PBEsol on HSE06 geometries gives W on Hf's site next to Y on Hf's site in HfZrO4 in Pc (polar orthorhombic phase, Hf and Zr in alternate (001) planes, charge 0, spin 1/2, about C1 symmetry, nucleus: O with 1 W at 2.00 Å, 2 Zr at 2.15 to 2.27 Å and 1 Hf at 2.36 Å, 2.0 Å from the atom with the most spin) an a_iso(¹⁷O) of 1.98 MHz, a ¹⁷O anisotropic HFCC A_aniso (A∥ = A_iso + 2A_aniso) of -3.86 MHz, an oxygen-17 quadrupole coupling constant (QCC) of -2.44 MHz and a net spin within the atom's Voronoi cell of 0.030 electrons. PBEsol on HSE06 geometries gives a nearest-neighbor Liᵢ–C_{O} pair in monoclinic hafnium oxide in P2₁/c (charge 0, spin 1/2, on the O site with 4 Hf at a mean 2.20 Å, about C1 symmetry, nucleus: O with 4 Hf at 2.12 to 2.28 Å, 2.72 Å from the atom with the most spin) an a_iso(¹⁷O) of -11.4 MHz, a ¹⁷O anisotropic HFCC A_aniso (A∥ = A_iso + 2A_aniso) of -4.56 MHz, an oxygen-17 quadrupole coupling constant (QCC) of 0.62 MHz and a net spin within the atom's Voronoi cell of 0.030 electrons.